First-principles data

According to RPBE, the La3PbSb4Se4S8 (001) surface [Pm] (remark: relaxed again to an a axis 15% longer than its try's) has a H adsorption energy (RPBE) of -0.80 eV, a RPBE adsorption energy of OH of 0.67 eV and a ΔE_H* − ΔE_OH* from RPBE of -1.47 eV. According to r2SCAN+rVV10, AlGa2Ge3As3O18 [P321] has a volume per atom of 9.0 A^3/atom. According to r2SCAN+rVV10, K4O5S [Cmc21] has a formation energy from the elements of -1.79 eV atom⁻¹. According to r2SCAN+rVV10, copper metasilicate [Pmma] has a magnetic moment of 0.00 μB/atom. According to r2SCAN+rVV10, BiAc3O [Pm-3m] has a bulk elastic modulus of 62 GPa. According to hybrid DFT (HSE06), CdCs2O2 [I4/mmm] has a calculated energy gap of 3.07 eV. At the r2SCAN+rVV10 level, Tl4BrCl3 [Im-3m] shows a shear modulus μ of 13 GPa and an E of 34 GPa. According to DFT (r2SCAN), the NbZr4Ge3 (001) surface [I4/mcm] has a surface energy per unit area of 1.83 J/m^2.